Simulation summary

Calculations on V5Ga4 (I4/mmm) (+2.25% biaxial strain in the (001) plane) with DFT (r2SCAN) yield a mean density of states in a window of roughly ±0.2 eV centred on E_F of 0.492 states/eV per atom and an average in-plane stress (σ_xx + σ_yy)/2 (tensile > 0) of 3.737 GPa. With DFT-PBEsol, we obtain for trigonal SrCd3Au4 (#156) a mean density of states in a window of roughly ±0.2 eV centred on E_F of 0.373 states/eV per atom. Calculations on tetragonal Pt2Ni2AgRu3 (#107) (keeping the Pt2Ni2CuRu3 lattice) with DFT (r2SCAN) yield a mean density of states in a window of roughly ±0.2 eV centred on E_F of 1.371 states/eV per atom. Calculations on Cd5S3Se2 (Immm) (+0.75% shear strain between [001] and [100]) with DFT-PBEsol yield a mean density of states in a window of roughly ±0.2 eV centred on E_F of 0.203 states/eV per atom, an E(ε) − E(0) of 0.137 meV/atom and a shear stress σ_s of 0.331 GPa. Calculations on trigonal RuMo4Ni (#156) (under 5 GPa pressure) with DFT-PBEsol yield a mean density of states in a window of roughly ±0.2 eV centred on E_F of 0.943 states/eV per atom. With DFT (r2SCAN), we obtain for V7Sn (I4/mmm) a mean density of states in a window of roughly ±0.2 eV centred on E_F of 1.168 states/eV per atom, a polycrystalline shear modulus in the Voigt-Reuss-Hill approximation of 61.41 GPa, a polycrystalline Young's modulus (Hill) of 165.6 GPa, a C11 of 270.9 GPa, a C12 of 130.1 GPa and a C13 of 141.4 GPa. With r2SCAN+D3(BJ), we obtain for 1T-silicon ditelluride (ε_[1-100] = -2.4%, uniaxial) a mean density of states in a window of roughly ±0.2 eV centred on E_F of 0.367 states/eV per atom, an average Fermi velocity of 5.383 10⁵ m/s, an E(ε) − E(0) of 2.446 meV/atom and a uniaxial stress σ (positive in tension) of -1.090 GPa. Calculations on cubic LaAu4Ag (#216) with DFT-PBEsol yield a mean density of states in a window of roughly ±0.2 eV centred on E_F of 0.511 states/eV per atom, a polycrystalline shear modulus in the Voigt-Reuss-Hill approximation of 32.27 GPa, a polycrystalline Young's modulus (Hill) of 89.28 GPa, a C11 of 166.8 GPa, a C12 of 107.9 GPa and a C44 of 34.30 GPa. With SCAN+rVV10, we obtain for WAsBi (I4/mmm) a mean density of states in a window of roughly ±0.2 eV centred on E_F of 0.665 states/eV per atom. With r2SCAN+D4, we obtain for orthorhombic In2B2NAs3 (#38) (under 9 GPa pressure) a mean density of states in a window of roughly ±0.2 eV centred on E_F of 0.360 states/eV per atom. With hybrid DFT (HSE06), we obtain for FeB (P-6m2) a mean density of states in a window of roughly ±0.2 eV centred on E_F of 0.272 states/eV per atom and an average Fermi velocity of 5.712 10⁵ m/s. Calculations on trigonal Pt3Pd2Cu (#164) (under 9 GPa pressure) with revTPSS yield a mean density of states in a window of roughly ±0.2 eV centred on E_F of 1.412 states/eV per atom. Calculations on orthorhombic NbWPtCu (#25) (under 4 GPa pressure) with optB88-vdW yield a mean density of states in a window of roughly ±0.2 eV centred on E_F of 0.686 states/eV per atom and an average Fermi velocity of 3.961 10⁵ m/s. With AM05+U+SOC, we obtain for tetragonal UPO (#129) (remark: doubtful) a mean density of states in a window of roughly ±0.2 eV centred on E_F of 0.449 states/eV per atom. With DFT-PBEsol, we obtain for trigonal BaRh2S6 (#162) a mean density of states in a window of roughly ±0.2 eV centred on E_F of 0.485 states/eV per atom. With DFT (r2SCAN), we obtain for rhombohedral Ga4NAs2P (#160) (under 2.5 GPa pressure) a mean density of states in a window of roughly ±0.2 eV centred on E_F of 0.052 states/eV per atom.